Computed values

We ran PBEsol0 on SnS2 (space group R-3m) (uniaxially strained by +1.5% along [1-100]) and found that its calculated lowest direct band-gap energy E_dir is 3.088 eV. Measurements on unstrained SnS2 (CdI2 type, P-3m1) find a smallest direct gap of 2.88 eV (single crystal, forbidden direct transitions, optical absorption).